the BaTiF6(11-20)/SrSiO3(10-1) heterojunction was studied in r2SCAN+rVV10 with HSE06 band edges, where its valence band offset (film relative to the substrate) equals -2.66 eV and its conduction band offset (film relative to the substrate) equals -2.48 eV.

Within r2SCAN+rVV10, the 2D heterostructure In2Se3-up/GaS is found to have a binding energy per unit area of 12.1 meV Å⁻², a van der Waals gap of 3.65 Å and an interfacial dipole shift of 0.0933 eV.

Within r²SCAN, Os3 Sc1 Ti1 Zr1 (space group P6_3mc) is found to have a mean atomic volume of 16.9 Å³/atom.

Within r2SCAN+rVV10 with HSE06 band edges, Ru(0001) bonded to corundum-type In2O3(01−12) is found to have a ΦBn of -0.0298 eV.

P4/mmm MnAl(001) on F-43m ZnS(100), fit 2 was studied in r2SCAN+rVV10 with HSE06 band edges (remark: this method failed a lab check: a barrier's change between two metals on one substrate), where its ΦBn equals 1.86 eV and its ΦBp equals 1.54 eV.

Within GGA-PBEsol, Al1 La1 O1 Pt1 (space group P4/nmm) is found to have a net spin moment of 0.00 Bohr magnetons per atom.

Within r2SCAN+rVV10 with HSE06 band edges, the trigonal Si3N4(10-10)/cubic ZnS(110) heterojunction is found to have a valence band offset (film relative to the substrate) of -0.496 eV and a conduction band offset (film relative to the substrate) of 2.24 eV.

Within r²SCAN, Cd1 Hg3 O16 Pb1 Sn3 Zn4 (space group P2) is found to have a crystallographic density Dx of 8.08 g/cm3, an energy relative to competing phases of 97 meV/atom and a cohesive energy of 3.60 eV per atom.

SiGe(110) covered by Al(110), lattice match 2 was studied in r2SCAN+rVV10 (remark: this method failed a lab check: work of separation), where its work of separation per unit area equals 1.71 J m-2.

Within r2SCAN+rVV10, CdF2(110) covered by InTe(111), lattice match 3 (remark: this method failed a lab check: work of separation) is found to have a work of separation per unit area of 0.743 J m-2.

Fm-3m NbN(100) on Fm-3m LiBr(100) was studied in r2SCAN+rVV10 with HSE06 band edges (remark: this method failed a lab check: a barrier's change between two metals on one substrate), where its ΦBn equals 2.32 eV and its ΦBp equals 3.82 eV.

Within r2SCAN+rVV10, CaI2(0001) covered by Al(110) (remark: this method failed a lab check: work of separation) is found to have a work of separation per unit area of 0.229 J m-2.

Within r2SCAN+rVV10, MgIn2S4(100) covered by NaCl(100) is found to have a work of separation per unit area of 0.218 J m-2, a shortest nearest-neighbour distance across the interface of 2.79 Å and an interface dipole (ID) of -0.673 eV.

Within r2SCAN+rVV10, Ga3 O6 Tl1 (space group Pna2_1) is found to have a crystallographic density Dx of 7.55 g/cm3, an energy relative to competing phases of 32 meV/atom and a cohesive energy of 4.64 eV per atom.

Within r2SCAN+rVV10, Os(0001) bonded to Ti-terminated Ti2SC(0001) is found to have an interface separation energy of 5.58 J m-2, a min(W_sep, 2γ_metal) of 5.58 J m-2, a contact angle θ of 57.9 ° and an interlayer distance at the interface of 2.27 Å.

the BaF2(110)/InGaSb2(100) [zincblende (110)] heterojunction was studied in r2SCAN+rVV10 with HSE06 band edges, where its valence band offset (film relative to the substrate) equals -5.59 eV and its conduction band offset (film relative to the substrate) equals 3.13 eV.

As2Te3(100) covered by PbClF(001) was studied in r2SCAN+rVV10, where its work of separation per unit area equals 0.216 J m-2, its shortest nearest-neighbour distance across the interface equals 3.49 Å and its interface dipole (ID) equals 0.209 eV.

MgPt on amorphous Al2O3 was studied in r²SCAN (remark: a learned potential made the glass), where its work function Φ of the detached electrode equals 3.43 eV and its W_sep (unrelaxed) equals 1.95 J m-2.

the BiOI(001)/SnO(001) heterojunction was studied in r2SCAN+rVV10 with HSE06 band edges, where its valence band offset (film relative to the substrate) equals -2.54 eV and its conduction band offset (film relative to the substrate) equals -0.767 eV.

Within r2SCAN+rVV10, R-3c Al2O3(01-12) on Pnma GdAlO3(110) is found to have a work of separation per unit area of 2.31 J m-2, a shortest nearest-neighbour distance across the interface of 1.78 Å and an interface dipole (ID) of 0.762 eV.

Within r2SCAN+rVV10 with HSE06 band edges, TaSe2/monolayer phosphorene (remark: this method failed a lab check: a barrier's change between two contacts, against spectra) is found to have a ΦBn of 1.30 eV and a ΦBp of 0.216 eV.

InP(100) covered by LiCl(100) was studied in r2SCAN+rVV10, where its work of separation per unit area equals 0.283 J m-2, its shortest nearest-neighbour distance across the interface equals 2.68 Å and its interface dipole (ID) equals -0.226 eV.

rutile SnO2 was studied in r²SCAN, where its crystallographic density Dx equals 6.90 g/cm3, its energy relative to competing phases equals -514 meV/atom and its cohesive energy equals 4.85 eV per atom. Experimentally, SnO2 (P42/mnm) has a density of 6.99 g/cm³ (cassiterite, pure material) and a cohesive energy of 1381.1 kJ/mol (standard enthalpy of atomisation at 298 K).

Within r2SCAN+rVV10, NaMgAs(001) covered by In2O3(100) is found to have a work of separation per unit area of 1.39 J m-2, a shortest nearest-neighbour distance across the interface of 2.01 Å and an interface dipole (ID) of 2.21 eV.